Calculations on InGaAlP3 (space group P3m1) (biaxially strained by +0.5% in the (0001) plane) with DFT-PBEsol yield a total energy per atom referenced to zero strain of 0.524 meV per atom and a mean in-plane normal stress in the tension-positive convention of 0.819 GPa.

With DFT-PBEsol, we obtain for Ag3Cu (space group P4/mmm) an incompressibility of 127 GPa.